Computed values

Formula & Space group & System & observed & Method & Remark & Result \\
\hline
GeSb₂Te₄ (GST-124) & I4̄m2 & - & GeSb2Te4 (phase not stated): formation enthalpy = -92 kJ/mol, or -0.136 eV/atom & PET-OMat-S (machine-learned potential) & - & energy of formation -0.02 eV per atom \\
Sc₅SiS₄ & I4/m & - & - & PET-OMAD-S (machine-learned potential) & - & shear modulus (Hill average) 55.89 GPa; Young's modulus (Hill average) 141.0 GPa; elastic constant C11 211.1 GPa; elastic constant C12 53.59 GPa; elastic constant C13 28.84 GPa; elastic constant C33 240.6 GPa \\
Mn₂NbTe₆ & C2/m & - & - & rVV10 & without LO-TO splitting & top optical phonon 244 cm⁻¹ \\
In3Ga2P5 & I-4m2 & - & - & MACE-MPA-0 (machine-learned potential) & - & energy of formation -0.29 eV per atom \\
GaZnV & P6₃/mmc & P = 6 GPa & - & hybrid DFT (HSE06) & - & net moment 0.72 μB per atom \\
Zn₂Cd₃Te₅ & Cm & -0.8% (100) biaxial strain & - & PET-OMAD-S (machine-learned potential) & - & energy relative to the unstrained cell 0.830 meV/atom; mean in-plane stress, positive in tension -0.539 GPa \\
Zn₂Cd₃STe₄ & R3m & - & - & r²SCAN+rVV10 & - & energy of formation -0.51 eV per atom \\
Al₈Pt₄IrCo & C2/m & -2.4% (010) biaxial strain & - & PBEsol+DMFT & - & largest lasting moment of a d shell in the paramagnet 0.096 μB; largest instantaneous moment of a d shell 1.342 μB; mass enhancement of the quasiparticles 1.085 \\